First-principles data

Within rev-vdW-DF2, a sheet of MoBiN₃ (P4mm, No. 99) (1 layer) is found to have an energy of cleavage of 2.04 J m⁻².
The (110) facet of TaRhO₄ (I4₁md, No. 109) (9.5 Å film) was studied in SevenNet-l3i5+D3(BJ) (machine-learned potential), where its surface formation energy equals 1.48 J m⁻².
AlIn₂As₂Sb (P3m1, No. 156) was studied in LDA, where its second-order elastic constant C33 equals 110.0 GPa, its second-order elastic constant C44 equals 24.22 GPa, its ν (Hill average) equals 0.296 and its empirically estimated Vickers hardness equals 4.070 GPa.
ordered CdS₀.₅Se₀.₅ (R3̄m, No. 166) was studied in PBEsol (remark: doubtful), where its average DOS within approximately ±0.2 eV of the Fermi level equals 0.134 states/eV per atom.
Within PBEsol, TiAg₄S₄ (I4̄2m, No. 121) (remark: without LO-TO splitting) is found to have a highest-frequency Γ mode without LO–TO splitting of 388 cm^-1.
Within r²SCAN, NbSbO₅ (Cmc2₁, No. 36) (remark: doubtful: it includes the strain energy of another functional's geometry) is found to have a formation energy per atom of -2.13 eV/atom.
The (110) facet of CsCl-type rubidium chloride (8.2 Å film) was studied in PBE+D3(BJ), where its ionization potential (IP) equals 5.44 eV.
Within LDA, ordered Al₀.₂₅In₀.₇₅ (I4/mmm, No. 139) (remark: doubtful: the cell and its end members may not have kept one structure) is found to have a ΔH_mix from the I4/mmm end members In and Al of 109.3 meV atom⁻¹.
ordered CuI₀.₇₅Cl₀.₂₅ (P4̄3m, No. 215) was studied in PBEsol (remark: doubtful: differences from other cells or methods may come from unequal k-meshes, smearings or other settings), where its ε∞ (isotropic average) equals 6.520.
Within PBEsol, Al₂NP (R3̄m, No. 166) is found to have a second-order elastic constant C13 of 104.7 GPa, a second-order elastic constant C33 of 319.4 GPa, a second-order elastic constant C44 of 77.54 GPa, a ν (Hill average) of 0.336, a longitudinal wave velocity of the polycrystalline aggregate of 8.033 km/s and a shear sound speed (polycrystalline) of 3.989 km/s.
The neutral point defect Va(O) (site 6 of 8) in sodium trivanadate (P2₁/m, No. 11) (48-atom cell) was studied in RPBE, where its total magnetic moment per cell equals 2 μB and its maximum atom-resolved spin moment equals 0.898 μB.
Within PBEsol, the (100) surface of LiBeAs (P4/nmm) (7.5 Å film) is found to have an ionization potential (IP) of 4.09 eV.
gallium(III) nitride (R3̄m, No. 166) was studied in PBEsol, where its density ρ equals 5.855 g/cm3, its nearest-neighbor distance averaged over all atoms equals 1.743 Å and its mean interatomic distance between nitrogen and its 4 nearest neighbouring atoms equals 1.864 Å. In the lab, GaN (wurtzite, P63mc) shows a density of 6.15 g/cm³.
Within PET-OMat-S (machine-learned potential), the (110) facet of sphalerite zinc telluride (6.6 Å film) is found to have a surface formation energy of 0.25 J m⁻². In experiments on it, the surface energy is 0.56 J/m² ((110) face, fracture energy, fracture experiments).
The (112̄0) facet of TlAgSe₂ (R3m, No. 160) (8.7 Å film) was studied in PBEsol+D3(BJ), where its ionization potential (IP) equals 5.22 eV.
The (0001) facet of A-cerium sesquioxide (5.9 Å film) was studied in PBEsol (remark: doubtful), where its average DOS within approximately ±0.2 eV of the Fermi level equals 1.838 states/eV per atom.
Within SevenNet-l3i5 (machine-learned potential), Pt₄PdNiGe₃ (Pm, No. 6) is found to have a bulk elastic modulus of 162 GPa.
Within PET-OMat-S (machine-learned potential), Al₆S₇ (P2₁/m, No. 11) is found to have an atomic volume of 18.6 Å³ per atom.
GaRhTh (P6̄2m, No. 189) was studied in r2SCAN+SOC, where its average DOS within approximately ±0.4 eV of the Fermi level equals 0.598 states/eV per atom.
Within PBEsol, RhCo (R-3m) is found to have an average DOS within approximately ±0.2 eV of the Fermi level of 1.500 states/eV per atom, a mean Fermi speed of 3.436 10⁵ m/s, a spin polarisation in the vicinity of the Fermi level of -30.86 % and a maximum atom-resolved spin moment of 1.855 μB.
Within PBE, the neutral point defect v(Ti) in alpha-titanium (P6₃/mmc, No. 194) (under +2.4% of biaxial strain in the (0001) plane, 36-atom cell) is found to have an average DOS within approximately ±0.4 eV of the Fermi level of 1.324 states/eV per atom.
Within LDA, B2 ZnLa is found to have an average DOS within approximately ±0.4 eV of the Fermi level of 0.987 states/eV per atom.
Within HSE06@PBE, a sheet of GaAlTe2 (P3m1) (2 layers) is found to have a calculated Eg^dir of 2.472 eV.
Within PBEsol, silver(I) arsenate (P4̄3n, No. 218) (remark: doubtful) is found to have a mean interatomic distance between arsenic and its 4 nearest neighbouring atoms of 1.717 Å.
The (11-20) surface of TiNbCN (P3m1) (7.4 Å film) was studied in vdW-DF-cx, where its average DOS within approximately ±0.2 eV of the Fermi level equals 0.540 states/eV per atom.
The (101̄0) facet of Ti₂CN (R3̄m, No. 166) (5.2 Å film) was studied in PBEsol, where its average DOS within approximately ±0.2 eV of the Fermi level equals 0.641 states/eV per atom.
Within PBEsol+D3(BJ), the (112̄0) facet of ordered ZnS₀.₅Te₀.₅ (P3m1, No. 156) (4.0 Å film) is found to have an ionization potential (IP) of 5.88 eV.
The (110) facet of B2 PdMn (Pm3̄m, No. 221) (17.4 Å film) was studied in PBEsol (remark: not the ground state; doubtful: differences from other cells or methods may come from unequal k-meshes, smearings or other settings), where its maximum atom-resolved spin moment equals 3.992 μB.
Lu substituting for Y in M'-YTaO4 (P2/c) (1 in 4) was studied in PET-OMat-S (machine-learned potential), where its substitutional energy equals -0.06 eV.
Within optB88-vdW, HfNb3S8 (P-3m1) is found to have an average DOS within approximately ±0.4 eV of the Fermi level of 0.464 states/eV per atom.
Within r²SCAN, a sheet of ordered W₀.₄Mo₀.₆S₀.₆Se₁.₄ (Cm, No. 8) (2 layers) (remark: doubtful) is found to have an electron affinity (EA) of 4.19 eV.
The (110) facet of bcc iron (Im3̄m, No. 229) (3.9 Å film) was studied in LDA, where its average DOS within approximately ±0.2 eV of the Fermi level equals 1.413 states/eV per atom, its spin polarisation in the vicinity of the Fermi level equals -20.87 % and its maximum atom-resolved spin moment equals 2.363 μB.